Computed values

Within ωB97X-D3(BJ), gaseous FeI(CO)4⁺ (singlet, cation of: tetracarbonyliodoiron) is found to have a d(Fe–I) of 2.444 Å, a shortest Fe–C bond length (central atom to ligand) of 1.831 Å, a longest center-to-ligand Fe–C distance of 1.895 Å, a smallest C–Fe–C bond angle of 93 degrees, a largest angle subtended at Fe by two C atoms of 170 degrees and a smallest C–Fe–I bond angle of 85 degrees.
Within ωB97X-D3(BJ), gaseous FeI(CO)3 (name: tricarbonyliodoiron) (remark: a ground state's spin is unsure) is found to have a d(Fe–I) of 2.528 Å, a shortest Fe–C bond length (central atom to ligand) of 1.794 Å, a longest center-to-ligand Fe–C distance of 1.859 Å, a smallest C–Fe–C bond angle of 94 degrees, a largest angle subtended at Fe by two C atoms of 173 degrees and a smallest C–Fe–I bond angle of 86 degrees.
Within ωB97X-D3(BJ), gaseous FeI(CO)⁺ (quintet, cation of: carbonyliodoiron) is found to have a d(Fe–I) of 2.375 Å, a d(Fe–C) of 2.210 Å and a C–Fe–I valence angle of 177 degrees.
gaseous FeI was studied in PBE0-D3(BJ) (remark: a ground state's spin is unsure), where its d_Fe-I (central atom-ligand bond) equals 2.430 Å, its central Fe atomic charge from intrinsic atomic orbitals equals 0.49 e and its q(Fe) of the central atom from Bader analysis equals 0.49 e.
gaseous FeI2(CO)2 (name: dicarbonyldiiodoiron) was studied in ωB97X-D3(BJ) (remark: a ground state's spin is unsure), where its Fe–I distance (center to ligand) equals 2.496 Å, its Fe–C distance (center to ligand) equals 2.124 Å, its C-Fe-C bond angle equals 100 degrees, its smallest C–Fe–I bond angle equals 102 degrees, its widest C–Fe–I angle equals 103 degrees and its I-Fe-I bond angle equals 140 degrees.